{"formula": "TiMo", "sg": "Cmmm, orthorhombic", "xc": "SevenNet-l3i5 (machine-learned potential)", "lowest zone-center optical phonon frequency (negative if imaginary) [cm⁻¹]": 108.0}
{"formula": "ordered Sn₀.₅Ge₀.₅S₀.₅Se₁.₅", "sg": "P3m1, trigonal", "case": "-1.6% biaxial strain in the (0001) plane", "xc": "r2SCAN+D3(BJ)", "E(ε) − E(0) [meV per atom]": 6.321, "average in-plane normal stress (+ tensile, − compressive) [GPa]": -2.671}
{"formula": "FeAsS", "sg": "P21/c", "case": "+4.5% shear strain between [100] and [010]", "xc": "rSCAN", "remark": "doubtful", "reciprocal of the direction-averaged inverse hole effective mass [m0]": 1.748}
{"formula": "Ba₃Zr₂S₄Te₃", "sg": "I4mm, tetragonal", "xc": "PET-OMAD-S (machine-learned potential)", "bulk modulus [GPa]": 38}
{"formula": "InC₆", "sg": "P6/mmm, hexagonal", "xc": "DFT-r2SCAN", "remark": "doubtful: it includes the strain energy of another functional's geometry", "formation energy from the elements [eV per atom]": 0.08}
{"formula": "CsCuO₂", "sg": "Cmcm, orthorhombic", "case": "+0.75% biaxial strain in the (001) plane", "xc": "DFT-PBEsol", "remark": "without LO-TO splitting", "highest phonon wavenumber at q = 0 (without LO–TO splitting) [cm⁻¹]": 656}
{"formula": "CoCl3", "sg": "P3212", "case": "on the lattice of CrCl3", "xc": "rVV10", "remark": "without LO-TO splitting", "highest phonon wavenumber at q = 0 (without LO–TO splitting) [cm⁻¹]": 334}
{"formula": "rocksalt TlBr", "sg": "Fm3̄m, cubic", "xc": "DFT-r2SCAN", "one-third of the trace of the high-frequency dielectric tensor": 4.518, "long-wavelength index of refraction (isotropic average)": 2.126, "optical anisotropy Δn (ne − no)": 0.000, "measured": "TlBr (CsCl type, Pm-3m): electronic permittivity = 5.41; TlBr (Pm-3m): refractive index = 2.35 (at 5000 nm)"}
{"formula": "Ni3Pd", "sg": "Cmmm", "xc": "DFT-PBE", "formation energy from the elements [eV per atom]": 0.15}
{"formula": "GeSSe", "case": "sheet", "xc": "DFT (LDA)", "average in-plane Young's modulus Y2D [N/m]": 84.10}
{"formula": "ordered AuAl₁.₂₅In₀.₇₅", "sg": "P4̄2m, tetragonal", "xc": "r2SCAN+SOC", "near-Fermi-level density of states (DOS, window half-width ≈ 0.4 eV) [states/eV per atom]": 0.303}
{"formula": "PbGe₉", "sg": "Imm2, orthorhombic", "xc": "DFT-PBE", "remark": "without LO-TO splitting", "highest phonon wavenumber at q = 0 (without LO–TO splitting) [cm⁻¹]": 263}